Simulation summary

| compound | space group | system | functional | directionally averaged hole effective mass (harmonic mean) [m_0] | average in-plane normal stress (+ tensile, − compressive) [GPa] |
|---|---|---|---|---|---|
| AlInPAs | R3m | +1.6% (11-20) biaxial strain, out-of-plane dimension fixed | LDA | 0.163 | 2.611 |